DFT results

Crystal	Space group	Method	Electronic density of states at the Fermi level N(EF) [states/eV per atom]
Si4Ge3C	P-43m	revPBE	0.057